Calculated properties

| Crystal | Symmetry | Method | Density of states within about 0.4 eV of the Fermi level [states/eV per atom] |
|---|---|---|---|
| orthorhombic ordered Zr0.8Hf0.2S2 | Immm, orthorhombic | DFT-PBEsol | 0.313 |